{"formula": "triclinic C₂H₁₀CeCl₃O₃", "sg": "P-1, triclinic", "xc": "r²SCAN+rVV10", "2p-projected electron count per C site in the occupied bands": 3.0, "centroid of the occupied C 2p PDOS (E_VBM = 0) [eV]": -6.72, "2p-projected electron count per O site in the occupied bands": 4.6, "centroid of the occupied O 2p PDOS (E_VBM = 0) [eV]": -6.21, "3p-projected electron count per Cl site in the occupied bands": 5.5, "centroid of the occupied Cl 3p PDOS (E_VBM = 0) [eV]": -3.62}